Computed values

compound	symmetry	functional	largest harvesting figure e31,f²/ε [GPa]	hydrostatic piezoelectric coefficient [pC/N]	largest piezoelectric shear coefficient [pC/N]	largest coupling of a shear thickness vibration [%]
InCrTeO6	P-31c	a symmetry test for piezoelectricity	0.0	0.0	0.0	0.0